formula & space group & system & functional & remark & result \\
\hline
non-crystalline SiBCN with 8 atom % H (represented by Si28B24N54C8H10) & - & one N2 molecule, bottleneck geometry for a single cell: centre to nearest atom of the empty glass 1.69 Å, shortest guest–glass separation N···H 1.77 Å & r²SCAN+rVV10 & not checked against measurements; the glass is a bond-switching model; for the intact gas, which may also react with the glass; what the saddle joins is unconfirmed; the top is approximate, as no saddle converged & activation energy of permeability (peak of the lowest-barrier path across the glass, gas-phase reference) 0.66 eV; energy barrier for diffusion along the easiest path through the glass (highest point minus lowest-energy site) 1.01 eV; change in the permeation barrier due to zero-point motion 0.05 eV \\
gaseous Ge2H6 & - & name: digermane & binary-encounter-Bethe (BEB) theory on Hartree-Fock orbitals with an ωB97M-V threshold & not checked against measurements & maximum total electron ionization cross section σ_max 9.33 Å²; electron energy at the peak of the ionisation cross section 58 eV \\
the gas-phase reaction GaMe2(NEtMe) → GaMe2 + NEtMe & - & - & ωB97M(2)//PBE0-D3(BJ) & not checked against measurements & enthalpy of bond dissociation at 298 K 342.2 kJ/mol \\
the gas-phase ligand exchange Ru(CH3)Cp(CO)2 + SiH2Cl2 → RuCpCl(CO)2 + SiH2ClCH3 & - & - & ωB97X-D3(BJ) & - & distance between the newly bonded Ru and Cl atoms in the first product 2.37 angstrom; MBO(Ru–Cl) for the new bond in the first product 0.89; partial atomic charge (Hirshfeld) on Ru in product 1 0.33 e; d(Si–C) of the new bond in the second product 1.86 angstrom; Mayer bond index for the Si-C bond formed in the second product 1.13; Hirshfeld charge of the silicon atom in the second product 0.35 e \\
wurtzite zinc(II) oxide & P6_3mc, hexagonal & F–vacancy complex (F_O–Vac_Zn), charge 0, spin 1/2, about C1 symmetry, nucleus: F with 3 Zn at 2.04 to 2.06 Å, part of the defect, 3.65 Å from the atom with the most spin & HSE06 & in a test radical the isotropic part was over 25% off the all-electron value & ¹⁹F isotropic hyperfine interaction A_iso -1.15 MHz; b(¹⁹F) in A∥ = a + 2b 2.05 MHz \\
4H-silicon carbide & P6_3mc, hexagonal & O–vacancy complex (O_C–Vac_Si), 4H polytype, charge -1, spin 1/2, on the hexagonal site of C and the quasi-cubic site of Si, about C1 symmetry, nucleus: C with 3 Si at 1.83 to 1.84 Å, with the most spin & HSE06 & - & ¹³C isotropic hyperfine parameter a_iso 121 MHz; dipolar part of the ¹³C hyperfine interaction, (A∥ − A_iso)/2 58.7 MHz; Voronoi atomic spin population ρ 0.682 electrons; atomic s spin population ρs (PAW sphere) 0.028 electrons; Np↑ − Np↓ in the atom's PAW sphere 0.334 electrons \\
the gas-phase dissociative electron attachment e⁻ + CrO2Cl(NH2) → CrO2(NH2) + Cl⁻ & - & - & PBE0-D3(BJ)//ωB97X-D3(BJ) & not checked against measurements; the double hybrid and the other functionals disagree & thermochemical threshold at 0 K -0.50 eV \\
the transition state of the gas-phase oxygen transfer MoO2Br2 + CO → MoOBr2 + CO2 & - & triplet path & ωB97X-D3(BJ) & - & length of the Mo-O bond being cleaved 1.93 angstrom; bond order (Mayer) of the Mo–O bond undergoing cleavage 0.84; C-O distance (forming bond) 1.86 angstrom; Mayer bond order of the forming C-O bond 0.32 \\
hydroxylated monoclinic HfO2(-111) surface (2.3 terminal OH/nm², 2.3 bridging OH/nm²) & - & N atom (bonded to 3 C, and to Hf of the surface) of intact adsorbed NEt3, adsorbed at an areal density of 0.76/nm² & r²SCAN on r²SCAN+rVV10 geometries & - & Q_Bader of N (ground state) -1.10 e; Bader charge of N with the core hole (hole charge included) -1.12 e; adsorbate Bader electron gain in the core-hole state (overstates charge transfer) 0.15 \\
substitution step from [VO2F(OH)]⁻ to [VO2F2]⁻ in water (HF consumed, H2O released) & - & - & DLPNO-CCSD(T)/CBS//B3LYP-D4 plus ωB97M-V/SMD solvation with no outer waters & not checked against measurements, and ωB97M-V/SMD's mean absolute error on binding constants is 8.1 log units; a large T1 diagnostic & log K at 25 °C 6.3 \\
LaMgSi2 & I41/amd & r2SCAN structure & r²SCAN + Boltzmann transport with a constant mean free path & this method missed its lab check; the bands' parts of the mean Hall coefficient nearly cancel, so unequal scattering could change even its sign; so anisotropic that a polycrystal's value can lie far from the mean & apparent carrier concentration from the magnitude of the mean Hall coefficient at 295 K 2.39 ×10²² cm⁻³; Hall mobility at 295 K divided by the mean free path in nm 0.787 cm²/(V s) \\
P substituting for Ni at the Σ9 (221)[1-10] symmetric tilt grain boundary in CsCl-type NiAl & - & one solute atom per 0.74 nm² & r2SCAN & not checked against measurements & min E_seg vs. substitutional solute in bulk NiAl (E_seg < 0: segregation favored) -1.77 eV \\
CH3N(CH)CH* dissociation into CH3NCH* and CH* on Mo(110) & - & - & rev-vdW-DF2 & - & dTS(N-C), breaking bond 1.80 angstrom; magnitude of the imaginary frequency at the transition state in the rigid-slab approximation 573 1/cm; net QTAIM charge on the adsorbate in the transition state -1.47 e; change in forward activation energy on including zero-point energy -0.09 eV \\
SiO2(101) (α-cristobalite, single SiOH: 4.9 nm⁻²) & - & C atom (in C8H21HfO4; bonded to 2 H, O and C; C-O 1.42 Å, C-C 1.51 Å; one of 3 alike) of reacted Hf(OEt)4 (turned into C8H21HfO4 (with H from the slab, on O)), adsorbed at an areal density of 0.61/nm² & HSE06 ΔSCF on r²SCAN+rVV10 geometries & its lab check passed, but had no case like this; other products may be lower & C 1s XPS binding energy referred to the vacuum level of the surface before adsorption and calibrated to a single measured peak 291.39 eV \\
low-density non-crystalline InGaZnO4 (mass density 4.75 g/cm³) & - & Ga atom (neighbours O at 1.81, 1.83, 1.94 and 1.97 Å; nearest metal Zn at 2.87 Å), no defects, quench #7 & r2SCAN & not checked against measurements; a learned potential made the glass & initial-state Ga 1s core-level binding energy shift relative to the Ga average in the defect-free film 0.36 eV \\
defect complex of an oxygen vacancy and an added hydrogen atom near the a-Al2O3/a-InGa3Zn2O8 heterointerface & - & distance from interface 1 into the amorphous InGa3Zn2O8: 1.1 Å & TASK & one site in one model; the glass itself may hold the carrier; the passivant doesn't stay bonded at the defect; includes a wider rearrangement of the stack; an unsure charge correction; the same calculation in HSE06 missed its lab check & (+3/+1) charge transition level above the a-InGa3Zn2O8 VBM 2.37 eV \\
monoclinic Hf0.5Zr0.5O2, space group P21/c, doped with magnesium (6.25% of cation sites) and containing 3.12% compensating oxygen vacancies & - & εxx = εyy = 0% referred to the polar phase's (001) plane, this phase's own lowest-energy orientation, one SQS realization, Hf15Zr15Mg2O62 & r²SCAN+rVV10 & - & effective coordination number of Mg 5.7; average first-shell bond length of Mg 2.105 angstrom; effective coordination number of Hf 6.6; average first-shell bond length of Hf 2.119 angstrom; effective coordination number of Zr 6.5; average first-shell bond length of Zr 2.132 angstrom \\
a-InGaZnO (In:Ga:Zn = 4:2:3) & - & O atom (bonded to 2 In and 1 Zn; 2.98 Å from the defect) at an O vacancy (charge 0; the missing O was bonded to 3 In and 1 Zn; nearest metals In at 1.8 Å, Zn at 1.8 Å, In at 2.5 Å, In at 3.1 Å and Zn at 3.6 Å) & LAK on r²SCAN geometries & such values missed their lab check; a learned potential made the glass; the sign means little, as η is near 1 & ¹⁷O C_Q -3.15 MHz \\
pristine rutile TiO2(110) & - & etch step Cl2(g) → Cl (on 1 O) + Cl (on 1 Ti) (Cl2 breaking its Cl-Cl bond), periodic surface cell, 1.15 nm² in area & rev-vdW-DF2//r²SCAN+rVV10 & not checked against measurements; sensitive to the slab's thickness & reaction barrier with respect to the adsorbed reactant 0.57 eV; apparent activation barrier relative to the separated reactants 0.10 eV; reverse barrier 0.66 eV; largest cumulative energy rise between any state and a later one on the reaction pathway 0.57 eV \\
N dopant on the O site at the 180° (010) domain wall in orthorhombic Pca2_1 Hf0.5Zr0.5O2 & - & with the tetragonal pattern reversed and the polar layers in register, which is locally Pbca, cations ordered in planes that alternate along c, at +1% biaxial strain across the polar axis, charge -1, defect at (0.25, 0.25, 0.25) of the non-polar parent's cell, 4-fold O site, one defect per 53 Å² of wall & LDA on r²SCAN+rVV10 geometries & not checked against measurements; uncorrected for its images' field, which can attract the wall & energy of attraction between the defect and the domain wall (negative if they repel) 0.009 eV; abs(ΔE) between the two domains 0.008 eV \\
electron-impact ion-pair formation from gas-phase Ru(PF3)4 yielding Ru(PF3)3⁺ and PF3⁻ & - & - & B2GP-PLYP-D3(BJ)//ωB97X-D3(BJ) & not checked against measurements & thermochemical threshold at 0 K 10.02 eV \\
the gas-phase dissociation GaHCl → GaH + Cl & - & - & ωB97M-V//ωB97X-D3(BJ) & not checked against measurements & energy required to break the bond at T = 0 K 2.87 eV \\
H3PO4-assisted hydrolysis of the Si–O bond in the SiO2 cluster model Si(OSiH3)F2-OSiH3 in aqueous solution & - & 3 additional explicit water molecules, 1 M etchant, associative mechanism & B3LYP-D4/C-PCM & this method missed its lab check & free energy rise between the two structures that determine the ωB97M-V barrier (25 °C) 51.7 kJ/mol \\
one Sn atom on free-standing nanoporous graphene with a pore made by removing one carbon hexagon, its 6 rim atoms replaced by N & - & landing site, 66 atoms in the sheet supercell & r²SCAN+rVV10 & - & work function on the adatom side of the sheet 4.15 eV \\